Within HSE06, a vacancy on the N sublattice neighboring Ge at the Si position (V_N–Ge_Si) in β-Si3N4 (N site with Si coordination number 3 and average bond distance 1.74 Å, supercell moment 0 μB for charge -1, 1 μB for charge -2, metastable atomic arrangement for charge -1) (remark: such values missed their lab check) is found to have a PL FWHM (0 K, hole capture, initial charge -2) of 0.58 eV.

Within DD-r²SCAN, a vacancy on the O sublattice neighboring Sn at the Si position (V_O–Sn_Si) in alpha-quartz SiO2 [No. 154] (M_tot = 0 μ_B at q = 0, M_tot = 1 μ_B at q = -1) (remark: such values missed their lab check) is found to have a PL FWHM (0 K, hole capture, initial charge -1) of 0.60 eV.

As at the O position (As_O) in monoclinic HfO2 (O site with Hf coordination number 3 and average bond distance 2.08 Å, supercell moment 1 μB for charge +2, 0 μB for charge +1, metastable atomic arrangement for charge +1) was studied in DD-r²SCAN (remark: it has rearranged away from the named sites; one charge is never the lowest (negative U); such values missed their lab check), where its full width at half maximum of the emission band at 0 K for electron capture at charge +2 equals 0.51 eV.

Interstitial H in alpha-Al2O3 [R-3c] (net spin 1 μB at charge 0 and 0 μB at charge -1) was studied in HISS (remark: one charge is never the lowest (negative U); such values missed their lab check), where its full width at half maximum of the emission band at 0 K for electron capture at charge 0 equals 0.89 eV and its PL FWHM (0 K, hole capture, initial charge -1) equals 0.94 eV.